Calculated properties

When Zr4Sn2CN (space group P-3m1) is calculated with hybrid DFT (HSE06) (remark: without LO-TO splitting), the highest optical phonon frequency at Γ is 586 cm^-1.
When Ti2RuZn (space group P4/mmm) (uniaxial [001] strain of -1%) is calculated with hybrid DFT (HSE06) (remark: without LO-TO splitting), the highest optical phonon frequency at Γ is 321 cm^-1.